DFT results

Crystal, Symmetry, Theory, Remark, Enthalpy of mixing ΔH_mix from the Pm end members Ga3AlP4 and Ga3AlN4 [meV per atom]
Ga3AlP3N, "Pm, #6", DFT (LDA), doubtful: it includes the strain energy of another functional's geometry, 114.5